r2SCAN meta-GGA gives Ca6InSbO2 in Fm-3m a net magnetic moment μ of 0.00 μB per atom. r2SCAN+rVV10 predicts that Sr4PCl5 in Immm has a net magnetic moment μ of 0.00 μB per atom. r2SCAN+rVV10 gives ScInSeBr2 in Pnma a net magnetic moment μ of 0.00 μB per atom. r2SCAN meta-GGA predicts that Pd6InPo2 in I4mm has a net magnetic moment μ of 0.00 μB per atom. r2SCAN+rVV10 gives NaCl-type zirconium monoarsenide a net magnetic moment μ of 0.00 μB per atom. rev-vdW-DF2 predicts that Cs2HgF4 in I4/mmm has a net magnetic moment μ of 0.00 μB per atom. r2SCAN+rVV10 gives CaYCuI6 in C2 a net magnetic moment μ of 0.00 μB per atom. DFT (PBEsol) gives ZrIr2Si2 in I4/mmm a net magnetic moment μ of 0.00 μB per atom. r2SCAN meta-GGA predicts that ScGa2AlO6 in Pna21 has a net magnetic moment μ of 0.00 μB per atom. DFT (PBE) predicts that BaSc2Ga2 in I4/mmm has a net magnetic moment μ of 0.00 μB per atom. DFT (PBE) gives Li2WO4 (dilithium tungstate) in Fd-3m a net magnetic moment μ of 0.00 μB per atom. r2SCAN meta-GGA predicts that Th2N2BrCl in P4mm has a net magnetic moment μ of 0.00 μB per atom. r2SCAN meta-GGA gives NaYIn2Br6 in P21/c a net magnetic moment μ of 0.00 μB per atom. r2SCAN meta-GGA predicts that Nb3V2Si3 in P63/mcm has a net magnetic moment μ of 0.00 μB per atom. r2SCAN meta-GGA predicts that DyNiZn in P-62m (remark: 4f moments left out) has a net magnetic moment μ of 0.00 μB per atom. r2SCAN meta-GGA gives GaAsO4 in P-421m a net magnetic moment μ of 0.00 μB per atom. r2SCAN+rVV10 gives defect chalcopyrite zinc indium selenide a net magnetic moment μ of 0.00 μB per atom. r2SCAN meta-GGA predicts that YPt2Sn in P63/mmc has a net magnetic moment μ of 0.00 μB per atom. r2SCAN meta-GGA predicts that LaPd3Al2 in P6/mmm has a net magnetic moment μ of 0.00 μB per atom. r2SCAN meta-GGA gives UMoO6 (uranyl molybdate) in R3 a net magnetic moment μ of 0.00 μB per atom. r2SCAN meta-GGA gives Sc2Co3Cu in R-3m a net magnetic moment μ of 0.56 μB per atom. r2SCAN meta-GGA predicts that Ba2BiInO6 in Fm-3m has a net magnetic moment μ of 0.00 μB per atom. DFT (PBE) gives Pa3Te in Pm-3m a net magnetic moment μ of 0.00 μB per atom. r2SCAN+rVV10 predicts that LiMgCl3 in P21/m has a net magnetic moment μ of 0.00 μB per atom. r2SCAN+rVV10 gives rock-salt yttrium(III) nitride a net magnetic moment μ of 0.00 μB per atom. r2SCAN meta-GGA predicts that Cs2LaGaO4 in I-4 has a net magnetic moment μ of 0.00 μB per atom. r2SCAN meta-GGA gives KSrBi2O6 in Pmc21 a net magnetic moment μ of 0.00 μB per atom. HSE06 hybrid DFT predicts that ZnSnF6 (zinc hexafluorostannate) in Pn-3 has a net magnetic moment μ of 0.00 μB per atom. r2SCAN+rVV10 predicts that ZnTiSb2O6 in R3 has a net magnetic moment μ of 0.00 μB per atom. r2SCAN meta-GGA gives Ba3Al5 in P63/mmc a net magnetic moment μ of 0.00 μB per atom. r2SCAN+rVV10 gives TlZrTe2 in R-3m a net magnetic moment μ of 0.00 μB per atom. r2SCAN meta-GGA predicts that Na2MoO4 (disodium molybdate) in Fddd has a net magnetic moment μ of 0.00 μB per atom.